Computed values

Ga2O3 in the amorphous state, Ga atom (neighbours O at 1.85, 1.85 and 1.89 Å; nearest metal Ga at 2.82 Å; 1.41 Å from the defect) with the most spin in its sphere at an O vacancy holding one H (charge 0; as H on metal; the missing O was bonded to 3 Ga; nearest metals Ga at 1.4 Å, Ga at 1.8 Å, Ga at 2.6 Å, Ga at 3.4 Å and Ga at 3.5 Å); HSE06 on r2SCAN geometries (remark: not checked against measurements; a learned potential made the glass; this method's Ga and In couplings were 30 to 70% too small in two measured radicals; the isotropic part lacks core polarization; this form is never the stable one in HSE06); isotropic hyperfine parameter for ⁶⁹Ga 2190 MHz; smallest-magnitude principal value of the ⁶⁹Ga hyperfine tensor 2117 MHz; principal ⁶⁹Ga hyperfine coupling constant of intermediate magnitude 2122 MHz; principal ⁶⁹Ga hyperfine coupling constant of largest magnitude 2332 MHz